Computed values

Crystal; Symmetry; Theory; Volume per atom [Å³/atom]
Ru3Nb2Hf; P4/mmm; r²SCAN; 16.1